r2SCAN meta-GGA run on AlCu₂S₃ (Cc) finished: volume = 18.1 Å³/atom
r2SCAN+rVV10 run on Sc₃BiTe₆ (P2/m) finished: volume = 31.3 Å³/atom